amorphous InGaZnO4 (a-InGaZnO4), Zn atom (bonded to 5 O at 1.97 to 2.20 Å), quenched structure 3, no defects
functional: r²SCAN with semicore states
remark: such values missed their lab check; a learned potential made the glass; the sign means little, as η is near 1
quadrupole coupling C_Q of ⁶⁷Zn: 11.4 MHz